First-principles data

Within r2SCAN, B1 Mg1 Sc1 (space group P-3m1, no. 164) is found to have a net spin moment of 0.00 μB per atom. Ta1 Tc2 Ti1 (space group Fm-3m, no. 225) was studied in r2SCAN, where its net spin moment equals 0.00 μB per atom.